Q: What does r2SCAN give for Sr2NiSi3 in No. 69?
A: The plasma frequency is 3.10 eV, the Fermi-surface rms average of v_F is 4.46 ×10⁵ m/s, the ρ_0 × λ is 24.1 ×10⁻¹⁶ Ω m², the lowest plasma frequency ω_p is 1.73 eV, the ħω_p (max) is 3.79 eV and the product of bulk resistivity and mean free path (ρ_0λ) along the optimal axis is 16.9 ×10⁻¹⁶ Ω m².

Q: What does r2SCAN give for SrZrZn4 in No. 191?
A: The plasma frequency is 3.56 eV, the Fermi-surface rms average of v_F is 5.14 ×10⁵ m/s, the ρ_0 × λ is 20.9 ×10⁻¹⁶ Ω m², the lowest plasma frequency ω_p is 2.09 eV, the ħω_p (max) is 4.11 eV and the product of bulk resistivity and mean free path (ρ_0λ) along the optimal axis is 16.3 ×10⁻¹⁶ Ω m².

Task: estimate the r2SCAN result for TiVWMo in F-43m.
Answer: plasma frequency 4.47 eV, Fermi-surface rms average of v_F 3.80 ×10⁵ m/s and ρ_0 × λ 10.1 ×10⁻¹⁶ Ω m²

Q: What does r2SCAN give for La9InAl2 in No. 123?
A: The plasma frequency is 3.50 eV, the Fermi-surface rms average of v_F is 3.22 ×10⁵ m/s, the ρ_0 × λ is 14.5 ×10⁻¹⁶ Ω m², the lowest plasma frequency ω_p is 3.40 eV, the ħω_p (max) is 3.55 eV and the product of bulk resistivity and mean free path (ρ_0λ) along the optimal axis is 14.1 ×10⁻¹⁶ Ω m².

Q: What does r2SCAN give for MgPd2In6 in No. 12?
A: The plasma frequency is 5.72 eV, the Fermi-surface rms average of v_F is 8.62 ×10⁵ m/s, the ρ_0 × λ is 13.9 ×10⁻¹⁶ Ω m², the lowest plasma frequency ω_p is 4.96 eV, the ħω_p (max) is 6.88 eV and the product of bulk resistivity and mean free path (ρ_0λ) along the optimal axis is 10.2 ×10⁻¹⁶ Ω m².

Q: What does r2SCAN give for BaMgPt2Sn in No. 119?
A: The plasma frequency is 4.74 eV, the Fermi-surface rms average of v_F is 6.37 ×10⁵ m/s, the ρ_0 × λ is 14.3 ×10⁻¹⁶ Ω m², the lowest plasma frequency ω_p is 3.88 eV, the ħω_p (max) is 5.11 eV and the product of bulk resistivity and mean free path (ρ_0λ) along the optimal axis is 11.9 ×10⁻¹⁶ Ω m².

Q: What does r2SCAN+U give for Sr3Fe2GaO9 in P-3m1?
A: The plasma frequency is 1.77 eV, the Fermi-surface rms average of v_F is 2.32 ×10⁵ m/s, the ρ_0 × λ is 42.7 ×10⁻¹⁶ Ω m², the lowest plasma frequency ω_p is 1.48 eV, the ħω_p (max) is 1.90 eV and the product of bulk resistivity and mean free path (ρ_0λ) along the optimal axis is 38.1 ×10⁻¹⁶ Ω m².

Task: estimate the r2SCAN result for Sr3Ga3Al8 in No. 71.
Answer: plasma frequency 4.60 eV, Fermi-surface rms average of v_F 7.14 ×10⁵ m/s, ρ_0 × λ 17.8 ×10⁻¹⁶ Ω m², lowest plasma frequency ω_p 4.26 eV, ħω_p (max) 4.90 eV and product of bulk resistivity and mean free path (ρ_0λ) along the optimal axis 16.5 ×10⁻¹⁶ Ω m²

Q: What does r2SCAN+rVV10 give for InSnSe in P-3m1?
A: The plasma frequency is 1.13 eV, the Fermi-surface rms average of v_F is 4.70 ×10⁵ m/s, the ρ_0 × λ is 202 ×10⁻¹⁶ Ω m², the lowest plasma frequency ω_p is 1.05 eV, the ħω_p (max) is 1.17 eV and the product of bulk resistivity and mean free path (ρ_0λ) along the optimal axis is 176 ×10⁻¹⁶ Ω m².

Task: estimate the r2SCAN result for Rh5B4 in P63/mmc.
Answer: plasma frequency 3.61 eV, Fermi-surface rms average of v_F 3.39 ×10⁵ m/s, ρ_0 × λ 16.0 ×10⁻¹⁶ Ω m², lowest plasma frequency ω_p 3.40 eV, ħω_p (max) 3.71 eV and product of bulk resistivity and mean free path (ρ_0λ) along the optimal axis 15.6 ×10⁻¹⁶ Ω m²

Q: What does r2SCAN give for Mg5TiRh6 in No. 65?
A: The plasma frequency is 5.44 eV, the Fermi-surface rms average of v_F is 6.36 ×10⁵ m/s, the ρ_0 × λ is 11.0 ×10⁻¹⁶ Ω m², the lowest plasma frequency ω_p is 5.23 eV, the ħω_p (max) is 5.72 eV and the product of bulk resistivity and mean free path (ρ_0λ) along the optimal axis is 10.1 ×10⁻¹⁶ Ω m².

Task: estimate the r2SCAN result for ZrTi2PdN in No. 123.
Answer: plasma frequency 3.41 eV, Fermi-surface rms average of v_F 3.40 ×10⁵ m/s, ρ_0 × λ 16.1 ×10⁻¹⁶ Ω m², lowest plasma frequency ω_p 3.37 eV, ħω_p (max) 3.49 eV and product of bulk resistivity and mean free path (ρ_0λ) along the optimal axis 15.9 ×10⁻¹⁶ Ω m²

Q: What does r2SCAN give for Mg4Pd3Cu in No. 166?
A: The plasma frequency is 7.51 eV, the Fermi-surface rms average of v_F is 10.0 ×10⁵ m/s, the ρ_0 × λ is 8.96 ×10⁻¹⁶ Ω m², the lowest plasma frequency ω_p is 7.20 eV, the ħω_p (max) is 7.66 eV and the product of bulk resistivity and mean free path (ρ_0λ) along the optimal axis is 8.70 ×10⁻¹⁶ Ω m².

Task: estimate the r2SCAN result for FeNi3As2 in No. 2.
Answer: plasma frequency 2.38 eV, Fermi-surface rms average of v_F 2.24 ×10⁵ m/s, ρ_0 × λ 21.0 ×10⁻¹⁶ Ω m², lowest plasma frequency ω_p 2.12 eV, ħω_p (max) 2.77 eV and product of bulk resistivity and mean free path (ρ_0λ) along the optimal axis 16.3 ×10⁻¹⁶ Ω m²

Q: What does r2SCAN give for Sc3Ni4Ge4 in No. 71?
A: The plasma frequency is 3.51 eV, the Fermi-surface rms average of v_F is 3.94 ×10⁵ m/s, the ρ_0 × λ is 16.6 ×10⁻¹⁶ Ω m², the lowest plasma frequency ω_p is 1.97 eV, the ħω_p (max) is 4.87 eV and the product of bulk resistivity and mean free path (ρ_0λ) along the optimal axis is 8.93 ×10⁻¹⁶ Ω m².

Q: What does r2SCAN give for Ag14ZnAl in Amm2?
A: The plasma frequency is 7.07 eV, the Fermi-surface rms average of v_F is 10.8 ×10⁵ m/s, the ρ_0 × λ is 11.5 ×10⁻¹⁶ Ω m², the lowest plasma frequency ω_p is 6.75 eV, the ħω_p (max) is 7.35 eV and the product of bulk resistivity and mean free path (ρ_0λ) along the optimal axis is 10.5 ×10⁻¹⁶ Ω m².